Computed values

Calculations on intermetallic NbTiAl$_{10}$ (space group No. 148) with r²SCAN yield an E$_{form}$ of -0.2 eV per atom.